{"formula": "α-cristobalite SiO2(101) with 4.9 single silanols per nm²", "case": "band of the Si-O stretch of OH bonded to Si (mixed with the bend of OH bonded to Si; motion of the slab's own bonds; 8 modes per cell) at the reacting site before the step O-H* + HfI4 → O-HfI3* + HI, 1.6 nm² cell", "xc": "HSE06-D3(BJ)", "remark": "such values missed their lab check in r2SCAN+rVV10", "intensity-weighted harmonic frequency ΣI_iω_i/ΣI_i [cm-1]": 928}